First-principles data

CsRb₃AuICl₂ (Pm) by GGA-PBEsol => bulk modulus B0 13 GPa
SrLa₂TiO₆ (R3̄) by GGA-PBEsol => bulk modulus B0 104 GPa
ScTi2Al4 (I4/mmm) by GGA-PBEsol => bulk modulus B0 104 GPa
Cd₄ZnS₃Se₂ (Imm2) by GGA-PBEsol => bulk modulus B0 59 GPa